We ran r2SCAN meta-GGA on Pd8Au2Al (space group C2/m) and found that its electronic density of states N(E_F) with SO coupling is 0.84 per eV per atom. When rhombohedral Sb₁₀Se₃ (space group R3̄m, rhombohedral) is calculated with r²SCAN+rVV10, the electronic density of states N(E_F) with SO coupling is 0.07 per eV per atom.